Simulation summary

crystal  space group  method  remark  result
HgCdGeSe4  I-4  r2SCAN+rVV10  -  CBM effective mass 0.13 mₑ
NaCaScF6  P312  r2SCAN  -  ΔEf -4.0 eV/atom
Pb2HgO2Br2  C2/m  r2SCAN+rVV10  -  ε(0) 22
Ge2ClF3  C222_1  r2SCAN+rVV10  -  ΔEf -1.9 eV/atom
LiLaAg2P2  P-3m1  r2SCAN  -  net magnetic moment μ 0.0 Bohr magnetons per atom
HgNiBr4  R-3m  r2SCAN+rVV10  -  electron DOS mass 4.08 mₑ; smallest principal value of the conduction-band effective mass tensor 1.68 mₑ; electron effective mass in the heaviest direction 9.92 mₑ; vertical energy gap from the conduction band edge to the next band up 0.37 eV; m*_DOS,h 2.98 mₑ; mh* along the lightest direction 1.31 mₑ
YSeCl  Pmmn  vdW-DF-cx  -  calculated electronic band gap 2.2 eV
ScB2C2  Pbcn  PBEsol, at 300 K with vibrations  -  atomic volume at 300 K with phonon contributions (PBEsol) 9.81 Å3/atom
Ba2Pd  P-3m1  r2SCAN  -  ρ 4.52 g/cm3; E_hull (compound itself excluded from the hull) -19 meV/atom; cohesion energy 3.18 eV/atom; Fermi-level density of states 0.46 per eV per atom
barium hexafluorohafnate  R-3  HSE06  -  calculated Eg (direct) 9.74 eV
KB2F7  Pc  r2SCAN+rVV10  without LO-TO splitting  maximum zone-center phonon frequency (no LO-TO splitting) 1310 cm-1
CaIn5N2  R-3m  r2SCAN+rVV10, from the Fermi surface  -  mean plasma frequency 4.36 eV